TiO₂ in the rutile structure with Pb on 1 of the Ti sites and F on 2 of the O sites in 16 formula units, lowest-energy arrangement identified, zero stress, space group C2, ideal rutile cell setting with a ≤ b | GGA-PBEsol (remark: the same calculation in r2SCAN+rVV10 missed its lab check; the rutile cell can't hold a distortion that may lower it; the cell is polar, so this may be a frozen ferroelectric's response; the gap is narrow, which makes responses unsure; undoped rutile TiO2 comes out much too soft) | a-axis soft-mode contribution normalized to the a-axis ionic dielectric constant: 0.34 | soft-mode fraction of the ionic dielectric constant along b: 0.34 | proportion of the ionic dielectric response along c arising from the soft phonon: 0.19
Ge-doped BaTiO₃ perovskite (1 Ge replacing Ti per 8 f.u.), fully relaxed, R3m, pseudocubic setting, a ≤ b ≤ c | LDA (remark: the same calculation in r2SCAN+rVV10 missed its lab check; the cell is polar, so this may be a frozen ferroelectric's response) | a-axis soft-mode contribution normalized to the a-axis ionic dielectric constant: 0.54 | soft-mode fraction of the ionic dielectric constant along b: 0.54 | proportion of the ionic dielectric response along c arising from the soft phonon: 0.54